First-principles data

r2SCAN meta-GGA gives Mo3RuGe4 (R3) a mass density of 9.341 g/cc, a mean nearest-neighbour (NN) spacing of 2.478 angstrom, a unit cell dimension a of 7.002 angstrom, a length of lattice vector c of 8.533 angstrom, an average bond length from Ru to its 13 closest atoms of 2.829 angstrom and an average bond length from Mo to its 13 closest atoms of 2.828 angstrom.
HSE06 hybrid DFT predicts that a Pb-for-Bi substitution (Pb(Bi)) in a sheet of ordered BiSbS1.5Te1.5 (substituted fraction x = 1/4) (remark: doubtful) has an electron affinity χ of 5.42 eV.
SevenNet-l3i5 (machine-learned potential) gives RbAlO2 (110) (I-42d) (4.0 Å thin film) a surface energy of 1.03 J m⁻².
MACE-MPA-0 (machine-learned potential) predicts that a Sb-for-Sn substitution (Sb(Sn)) in stannite-type Cu2ZnSnSe4 (substituted fraction x = 1/4) has a substitution energy of 0.94 eV.
HSE06 hybrid DFT predicts that Na3ScBr6 (0001) (P-31c) (19.4 Å thin film) has a calculated minimum direct band gap of 4.570 eV.
DFT (PBEsol) predicts that the (101) surface of Nb5W4Al (P4/mmm) (6.4 Å film) has a work function of 3.99 eV.
HISS gives ordered CdS0.25Se0.5Te0.25 (I-42m) a calculated minimum direct band gap of 1.879 eV and a harmonic average of the effective mass of holes over crystal directions of 0.338 m_e.
DFT-LDA predicts that a neutral Y vacancy (next to 3 C) in Y6C2N (C2/m) (36-atom cell) (remark: doubtful: the average over energy may be far from the value at the Fermi level itself, and can even change the other way) has a mean density of states in a window of roughly ±0.4 eV centred on E_F of 0.820 states/eV per atom.